DFT results

DFT (r2SCAN) run on BC8 elemental silicon, beryllium on a lattice site (BeSi), on 1 of 64 sublattice sites finished: substitution energy = 1.4 eV
PET-OMat-S (machine-learned potential) run on Li2ReO3 (space group No. 167), neutral lithium self-interstitial (Li(i)), vs. pure elements, 48 atoms/cell finished: formation energy = 1.2 eV
BLYP run on Sr2Sc2O5(010) slab (space group No. 12), thickness t = 4.1 Å (remark: doubtful: it includes the strain energy of another functional's geometry) finished: surface energy = 0.9 J/m²
DFT (r2SCAN) run on NiPtSe4 (space group No. 1) (remark: doubtful: it includes the strain energy of another functional's geometry) finished: formation energy = -0.4 eV per atom